DFT results

hydroxylated (0001) surface of α-quartz SiO<sub>2</sub>, initially with 9.7 geminal silanol groups nm⁻², after adsorbing 0.7 HF nm⁻², 1.44 nm² surface cell by r2SCAN+rVV10 -> no. of broken back bonds (whole cell) 0.0
gas-phase dissociative electron attachment e⁻ + BCl2(NMe3) → BCl(NMe3) + Cl⁻ by ωB97M-V//ωB97X-D3(BJ) (remark: not checked against measurements) -> thermochemical threshold E<sub>th</sub>(0 K) 0.72 eV
amorphous phase of In-Ga-Zn-O with 1:3:6 cation stoichiometry, Zn atom (bonded to 4 O at 1.97 to 1.99 Å), defect-free, melt-quenched sample 4 by HSE06 on r2SCAN geometries (remark: such values missed their lab check; a learned potential made the glass) -> zinc-67 quadrupolar coupling C_Q -10.0 MHz
HfZrO4 [Pc], Y on Zr's site next to interstitial H, polar orthorhombic phase, Hf and Zr in alternate (001) planes, charge 0, C1 symmetry, local vibrational mode: the 2nd highest of 3, a bend or wag of H across its bond to O by r²SCAN -> fraction of the mode's kinetic energy localized on the defect's H atom 0.90, squared amplitude of the normalised mass-weighted eigenvector on one O atom at a distance of 0.97 Å from the defect H 0.06
gas-phase dissociation Ti(OMe)⁻ → Ti + OCH3⁻ by ωB97M-V//ωB97X-D3(BJ) (remark: not checked against measurements; a ground state's spin is unsure) -> D(0 K) 3.11 eV
V_O + S near the interface of a-Al<sub>2</sub>O<sub>3</sub> on a-InGaZnO<sub>4</sub>, at a depth of 0.4 Å in amorphous Al<sub>2</sub>O<sub>3</sub> from interface 2 by HSE06 (remark: one site in one model; a metastable level; the glass itself may hold the carrier; the defect moves or rebonds away from this site; includes a wider rearrangement of the stack; this method missed its lab check) -> thermodynamic charge-state transition energy (+3/+2) measured from the valence band top of amorphous InGaZnO<sub>4</sub> 0.60 eV
unsupported 8-cation-layer HfO<sub>2</sub> (100) slab cleaved from the tetragonal P42/nmc phase, top and bottom surfaces each with 1 NH<sub>3</sub> added per 37 Å², Miller indices of the 3.6 × 3.6 × 5.2 Å cell by r2SCAN on r2SCAN+rVV10 geometries (remark: not checked against measurements; it may have no barrier to the lower form; only metastable) -> γ<sub>surf</sub> (mean of both faces, relative to the crystal and free NH3 at 0 K) 1.03 J m-2, formation energy relative to monoclinic P21/c bulk and gas-phase NH<sub>3</sub> at 0 K 442.5 meV per cation
a-Ga-Zn-O (cation ratio Ga:Zn = 5:1), O atom (bonded to 2 Ga and 1 Zn; 3.02 Å from the defect) at interstitial H (charge +1; as a hydroxyl; nearest metals Ga at 2.5 Å, Ga at 2.5 Å, Zn at 2.5 Å, Zn at 2.5 Å and Ga at 2.6 Å) by LAK on r2SCAN geometries (remark: such values missed their lab check; a learned potential made the glass; includes a lasting rearrangement of the glass) -> ¹⁷O NMR quadrupolar coupling parameter C_Q 4.88 MHz
anatase TiO2 with 1 Sc for Ti and 1 Sb for Ti in 8 formula units, lowest arrangement found, stress-free, space group Cm, the ideal anatase cell's axes a ≤ b by PBEsol on r2SCAN+rVV10 geometries (remark: not checked against measurements) -> mean Sb Born charge Z* parallel to a 5.64 e, bb component of the Born effective charge tensor averaged over Sb sites 5.92 e, mean antimony Born dynamical charge along c 5.31 e, mean O Born charge Z* parallel to a -2.96 e, bb component of the Born effective charge tensor averaged over O sites -2.92 e, mean oxygen Born dynamical charge along c -2.61 e
elementary step CH<sub>3</sub>CH(CH<sub>3</sub>)NC(CH<sub>3</sub>)NC(CH)CH<sub>3</sub>* → CH<sub>3</sub>CH(CH<sub>3</sub>)NC(CH<sub>3</sub>)N* + CH<sub>3</sub>CCH* on CoSi(100) with mixed Co/Si termination by optB88-vdW//rev-vdW-DF2 (remark: the same calculation in rev-vdW-DF2 missed its lab check) -> E<sub>TS</sub> − E<sub>IS</sub>, with the adsorbed reactant as initial state 0.47 eV
reaction intermediate of MoF5 + AlCl3 → MoClF4 + AlCl2F (ligand exchange, gas phase), doublet, with both the old and the new bonds by ωB97X-V -> molybdenum–fluorine distance for the bond that the reaction cleaves 2.11 Å, Mayer bond order of the Mo–F bond broken in the reaction 0.34, aluminum–chlorine distance for the bond that the reaction cleaves 2.28 Å, Mayer bond order of the Al–Cl bond broken in the reaction 0.65, molybdenum–chlorine distance for the bond that the reaction forms 2.51 Å, Mayer bond order of the new Mo–Cl bond made by the reaction 0.66
single gas-phase pair of neutral La atoms, lowest-lying state found, measured from the free-atom dissociation limit by scalar-relativistic PBE0 (remark: not checked against measurements) -> interatomic potential at 0.8 Å 779.1 eV, interatomic potential at 0.9 Å 495.2 eV, interatomic potential at 1 Å 328.1 eV, interatomic potential at 1.1 Å 225.3 eV, interatomic potential at 1.2 Å 157.8 eV, interatomic potential at 1.3 Å 111.3 eV